r2SCAN run on Zr (P63/mmc), interstitial O, most stable site, O next to 6 Zr finished: shortest O-Zr distance = 2.27 Å, distance of O from the nearest ideal Zr site = 2.27 Å